Simulation summary

compound  theory  axial ZFS parameter [MHz]  E [MHz]
NV⁻ centre (side: Sn, back: Sn) in (+0.6, +0.6, 0)%-strained 3C-SiC  Ours   (PBE, 216 sites)  1029  50.2